Computed values

formula & space group & case & method & remark & result \\
\hline
HfZrS$_{3}$Te & P-3m1, #164 & Cl atom occupying a S lattice site (site 3 of 3), 1 of 18 replaced & MACE-MPA-0 (machine-learned potential) & doubtful: it includes the strain energy of another functional's geometry & ΔE$_{sub}$ -0.28 eV \\
CsReCl6 & R-3 & (11-20) surface, 4.7 Å film & DFT (LDA) & - & ionization potential 6.03 eV \\